Within hybrid DFT (HSE06), Zn substituting for Au in gold indium antimonide Au2In3Sb [P-4m2, no. 115] (1 out of 8) is found to have a D(E) averaged from about 0.4 eV below to about 0.4 eV above E_F of 0.320 states/eV per atom.
Within hybrid DFT (HSE06), neutral H in an interstitial position in Sr-Ir-Cu-Ga compound Sr2Ir3CuGa4 [P-4m2, no. 115] (30 atoms/cell) is found to have a D(E) averaged from about 0.4 eV below to about 0.4 eV above E_F of 0.362 states/eV per atom.
Within DFT (r2SCAN), a neutral Te self-interstitial in copper mercury indium telluride CuHgInTe3 [Cm, no. 8] (36-atom cell, μ_i = μ_i(pure element)) is found to have an E_f of 1.86 eV.
the Ta-Mo-Ir compound Ta4Mo3Ir [Pmmm, no. 47] was studied in hybrid DFT (HSE06) (remark: doubtful: the average over energy may be far from the value at the Fermi level itself, and can even change the other way), where its D(E) averaged from about 0.4 eV below to about 0.4 eV above E_F equals 0.431 states/eV per atom.